Simulation summary

crystal  system  theory  remark  result
Si(100)-(2×1), with one H on each dimer atom  etch step H2O2(g) → H2O (near the surface, with no covalent bond to it) + O (on the site's own Si and its neighbour Si), with the surface's Si-Si (the named bond) parted (the first reaction of H2O2 near the Si-Si dimer bond of (*Si)2(*SiH)Si(OH)), 1.18 nm² cell  rev-vdW-DF2//r2SCAN+rVV10  not checked against measurements  initial-state adsorption energy E_ads (negative values indicate binding) -0.37 eV; product energy with respect to the separated reactants -5.44 eV
α-cristobalite SiO2(101) with 4.9 single Si-OH groups per nm²  reaction O-MoCl4* + H2S → O-MoCl3(SH)* + HCl (co-reactant's ligand exchange; following O-H* + MoCl5 → O-MoCl4* + HCl; the grafted Mo is bonded to one O of the surface), slab model with a 1.63 nm² lateral cell  rev-vdW-DF2//r2SCAN+rVV10  not checked against measurements  binding energy before reaction (negative if bound) -0.70 eV; overall reaction energy, from separated reactants to separated products 0.10 eV; E_rxn at the most stable site found (separated products vs. separated reactants) -0.12 eV; energy of the adsorbed products relative to the separated reactants, before desorption -0.37 eV; desorption energy of the gas-phase product 0.47 eV